HSE06@PBE predicts that a neutral F interstitial in α-cristobalite GeO2 (P41212) (24-atom cell) has a calculated gap between filled and empty levels of 2.650 eV, a net spin moment of the cell of 1 μB and a largest spin moment on one atom of 0.374 μB. DFT (r2SCAN) predicts that Pd₂As(10-10) (P-62m, #189) (11.6 Å thick film) has a density of states within about 0.2 eV of the Fermi level of 0.442 states/eV per atom. PET-MAD-S 1.6 (machine-learned potential) predicts that Be₆Te₅S (Cm, #8) has a volume of 21.1 Å³/atom. PBE+D3 predicts that In-site Cd (Cd_In) (site 1 of 4) in In₂GaN₃ (P3m1, #156) (6.25% Cd doping) (remark: doubtful: a missing or small moment may come from starting with too little spin, or none) has a net spin moment of the cell of 0.000 μB and a largest spin moment on one atom of 0.000 μB. DFT-PBE predicts that C-site B (B_C) in Mn₃AlC (Pm-3m, #221) (25% B doping) has a density of states within about 0.4 eV of the Fermi level of 0.840 states/eV per atom, a spin polarisation near the Fermi level of -31.27 %, a net spin moment of the cell of 16.17 μB and a largest spin moment on one atom of 1.309 μB. DFT-PBEsol predicts that vanadium-site Ge (Ge_V) in BVS₄ (I-4, #82) (1/5 substitution) has a substitution energy of 1.37 eV. DFT-PBE predicts that SrCu₄As₂(10-10) (R-3m, #166) (6.1 Å thick film) has a mean distance to the nearest neighbour of 2.492 Å, a distance between the film's outermost nuclei of 6.579 Å and a shortest distance between two atoms of 2.344 Å. PW91 gives zircon-type BNbO₄(110) (4.4 Å thick film) an ionization energy of 7.79 eV. PET-OMat-S (machine-learned potential) gives beta-platinous iodide (P2₁/c, #14) a formation energy of -0.30 eV/atom. Experimentally, PtI2 (phase not stated) has a formation enthalpy of -16.7 kJ/mol (298 K). DFT (r2SCAN) gives SrCaAsI (Pmm2) a calculated widest gap near the Fermi level of 1.048 eV and a calculated gap between filled and empty levels of 1.048 eV. DFT-PBEsol predicts that InGaAlSb₃(100) (Imm2, #44) (6.7 Å thick film) has a surface energy of 0.55 J/m2. DFT-PBE gives Pb₄SnS₅(11-20) (R-3m, #166) (4.2 Å thick film) an ionization energy of 4.67 eV.